Computed values

Hf3SnS8 in P2/m, V substituting for Hf (site 1 of 2), 1 in 6 by HSE06+D3(BJ) → substitutional energy 2.7 eV
LaVO4 in P21/c, Hf substituting for V, 1 in 4 by PBEsol → substitutional energy 1.2 eV
C2CuGaHf4 in #187, Li atom occupying a Cu lattice site, 1 out of 4 by PET-OMat-S (machine-learned potential) → substitutional energy 0.6 eV
CuInPd4 in #12, Li atom occupying a Pd lattice site (next to 2 Cu, 3 In and 7 Pd), 1 out of 24 by r²SCAN → substitutional energy -0.5 eV
tungstenite (tungsten disulfide) in #194, Li atom occupying a W lattice site, 1 out of 8 by LDA (remark: doubtful) → substitutional energy 4.1 eV
chalcopyrite silver indium telluride, Be atom occupying an In lattice site, 1 out of 8 by SOGGA (remark: doubtful) → substitutional energy 0.5 eV
platinum ditelluride in #164, Zn atom occupying a Pt lattice site, 1 out of 9 by PBEsol → substitutional energy 1.0 eV
lithium triniobate in #8, Na atom occupying a Li lattice site, 1 out of 4 by r²SCAN → substitutional energy 0.5 eV
h-yttrium indium oxide, Dy atom occupying an Y lattice site (site 2 of 2), 1 out of 6 by r²SCAN → substitutional energy 0.6 eV
Ru3Pt4NiAl4 in Cm, Cu substituting for Pt (next to 3 Al and 5 Ru), 1 in 12 by TM (remark: doubtful: it includes the strain energy of another functional's geometry) → substitutional energy 1.2 eV
FeSc6Zn5 in #12, Lu atom occupying a Sc lattice site (next to 1 Fe, 6 Sc and 7 Zn), 1 out of 12 by HSE06 → substitutional energy 0.2 eV
MoS2Te2W in #160, Cr atom occupying a Mo lattice site, 1 out of 4 by PET-OMat-S (machine-learned potential) (remark: doubtful: it includes the strain energy of another functional's geometry) → substitutional energy 0.7 eV